crystal & system & functional & remark & energy change on moving the solute from a substitutional site in bulk RuAl to the segregation site [eV] \\
\hline
substitutional Al on the Ru site at the Σ3 (112)[1-10] symmetric tilt grain boundary of CsCl-type RuAl & Ru site at 1.3 Å from the GB plane, 1 antisite/0.87 nm² & r²SCAN & not checked against measurements; the host has moments that may be an artifact & -0.64 \\